At the DFT (LDA) level, cesium sodium chloride (CsNaCl2) (No. 129) shows a volume per atom of 29.8 A^3/atom.
At the DFT-HSE06 level, CaCd3O4 (Pm-3m) shows a lowest zone-center optical phonon frequency (negative if imaginary) of 102.9 cm-1.
At the vdW-DF2 level, scandium sodium telluride (ScNaTe2) (No. 164) shows a lowest zone-center optical phonon frequency (negative if imaginary) of 81.42 cm-1.
At the SevenNet-0 (machine-learned potential) level, intermetallic LaY4Au (No. 123) shows a volume per atom of 30.5 A^3/atom.
According to DFT (LDA), intermetallic Mg3MnFe2Pt6 (No. 65) (remark: not the ground state) has a theoretical bandgap of 0.00 eV.
According to PET-OMAD-S (machine-learned potential), Pb2GeSn (P-4m2) has an elastic constant C44 of 18.83 GPa, a Poisson's ratio from the Hill-averaged bulk and shear moduli of 0.333, a polycrystalline longitudinal elastic wave velocity vl of 2.803 km s⁻¹, a transverse wave speed cT in a polycrystalline solid of 1.402 km s⁻¹ and an elastic Debye temperature θD of 143.4 K.
According to BEEF-vdW, SnSi4Ge2C (No. 8) has a volume per atom of 19.8 A^3/atom.
According to WC, K2Cd2OSe2 (No. 12) (ε_biax = +3% in the (010) plane) has a theoretical lowest direct bandgap of 1.052 eV.
According to DFT-HSE06, HgZn3STe3 (No. 160) has a theoretical bandgap of 0.53 eV.
At the DFT-r2SCAN level, intermetallic LaAuGaAl2 (No. 44) shows a bulk resistivity at room temperature of 17.6 uOhm cm.
At the DFT-PBEsol level, CaLaRhCu (Amm2) shows a volumetric mass density of 6.349 g cm⁻³, an avg. NN distance rNN of 2.781 Å, a lattice constant a of 4.098 Å, a lattice constant b of 3.965 Å, a c-axis lattice parameter of 11.12 Å and an average Cu-site bond length (2 nearest neighbors) of 2.618 Å.
According to LAK, B19 VPt (uniaxial [001] strain of +3%) has a density of states N(E) averaged over approximately EF ± 0.2 eV of 1.039 states/eV per atom, an average Fermi velocity of 3.111 10⁵ m/s, a strain energy Es of 11.94 meV per atom and a stress along the uniaxial loading direction (positive for tension) of 8.802 GPa.
At the PBEsol+D3(BJ) level, orthorhombic Cu3Ge ((010) in-plane biaxial strain of +3%, no out-of-plane cell relaxation) shows a density of states N(E) averaged over approximately EF ± 0.2 eV of 0.293 states/eV per atom.
At the mBEEF level, Hg3SSeTe (No. 8) shows a heat of formation of -0.20 eV/atom.
At the r²SCAN+rVV10 level, InSbGeTe4 (No. 160) shows a theoretical lowest direct bandgap of 0.810 eV.
According to PET-OMAD-S (machine-learned potential), PdTeSe (No. 156) has a volume per atom of 21.3 A^3/atom.